compound; case; method; remark; reaction energy of polarization switching, E_final − E_initial, without dopant rearrangement [meV per formula unit]; Psp (half the switching charge along c) [μC/cm2]
polar orthorhombic (Pca21) Hf0.5Zr0.5O2 with Ba on 6.25% of the cation sites and Ta on 12.5% of the cation sites; mechanically free, single SQS configuration Hf13Zr13Ta4Ba2O64, uniform polarization flip, spacer layers turn polar and polar layers turn into spacers; r²SCAN; not checked against measurements; -10.7; 46.1
polar orthorhombic (Pca21) HfO2 with Ca on 3.12% of the cation sites and Nb on 6.25% of the cation sites; stress-free, one quasi-random Hf29Nb2CaO64 cell, uniform polarization reversal with the polar and spacer layers swapping roles; LDA; not checked against measurements; -0.3; 57.3
La-doped polar orthorhombic HfO2 (Pca2₁) with La on 6.25% of cation sites, compensating vacancies on 1.56% of O sites, and the dopants filling adjacent cation planes normal to b in turn; zero stress, Hf30La2O63 supercell, homogeneous switching with the polar and spacer layers exchanging roles; r2SCAN+rVV10; not checked against measurements; 16.6; 48.5